1. a 3-atom W cluster on Ru(0001), lowest form found, unreacted with the surface: r2SCAN+rVV10 (remark: this method missed its lab check) energy gain per atom on clustering of isolated adatoms (positive if clustering is favorable) -0.02 eV, single-atom removal energy, referenced to an isolated adatom on the surface 0.19 eV, E_f/atom, referenced to the bulk metal 1.54 eV, E_b/n relative to isolated gas-phase atoms (positive = bound) 6.81 eV
2. monoclinic HfO2, Ta_{i} center, charge -1, atom: O with 3 Hf at 2.10 to 2.18 Å and 1 Ta at 2.20 Å, 2.2 Å from the defect: HSE06 ΔSCF on r2SCAN geometries (remark: such values missed their lab check) O 1s XPS chemical shift vs. the equivalent site in the defect-free crystal 0.16 eV, O 1s core-level binding energy shift relative to the average over O sites in the perfect crystal -0.10 eV